Computed values

HSE06 + spin-orbit coupling run on pyrite-type osmium disulfide (Pa3̄) finished: intrinsic thermopower at 600 K with a scattering rate proportional to the density of states = -515 μV K⁻¹, intrinsic thermopower at 900 K with a scattering rate proportional to the density of states = -328 μV K⁻¹
r2SCAN + spin-orbit coupling run on Cu₂HfSeS₂ (C2/m) (remark: The undoped crystal's own electrons and holes change the coefficient by 10 μV/K or more up to 10¹⁹ per cm³ at 900 K, and the second set's often at heavier doping and lower temperature too. Those values hang on the gap, and on giving electrons and holes the same relaxation time. r2SCAN usually makes a gap too narrow. HSE06 gives these bands a gap of 1.48 eV) finished: intrinsic thermopower at 600 K with a scattering rate proportional to the density of states = -212 μV K⁻¹, intrinsic thermopower at 900 K with a scattering rate proportional to the density of states = -302 μV K⁻¹
r2SCAN + spin-orbit coupling run on NbSe2Cl2 (P-1) (remark: The undoped crystal's own electrons and holes change the coefficient by 10 μV/K or more up to 10¹⁸ per cm³ at 900 K, and the second set's often at heavier doping and lower temperature too. Those values hang on the gap, and on giving electrons and holes the same relaxation time. r2SCAN usually makes a gap too narrow. HSE06 gives these bands a gap of 1.87 eV) finished: intrinsic thermopower at 600 K with a scattering rate proportional to the density of states = -369 μV K⁻¹, intrinsic thermopower at 900 K with a scattering rate proportional to the density of states = -306 μV K⁻¹
HSE06 + spin-orbit coupling run on Be₂Si₂As₃P (C2) finished: intrinsic thermopower at 900 K with a scattering rate proportional to the density of states = -132 μV K⁻¹